First-principles data

CsICl6 in R-3, under biaxial strain of -1.5% in the (0001) plane; PBEsol+D3(BJ); harmonic mean of the directional hole effective masses 1.489 m₀; E(ε) − E(0) 1.794 meV atom⁻¹; mean in-plane normal stress in the tension-positive convention -0.750 GPa